Q: What does r2SCAN+rVV10 give for SiSe (C2)?
A: The formation enthalpy is -0.34 eV per atom.

Task: estimate the r2SCAN meta-GGA result for GaRuO₃ (P1̄).
Answer: ρ 7.11 g/cc, signed distance to the hull of all other phases (positive above) 143 meV per atom and cohesion energy 4.97 eV per atom

Q: What does r2SCAN+rVV10 give for PtWSe₃ (R3̄m)?
A: The volume per atom is 21.7 Å³/atom.

Q: What does r2SCANh give for Ba₃Sm₄O₉ (C2/m) (remark: 4f levels left out)?
A: The calculated E_gap is 3.80 eV.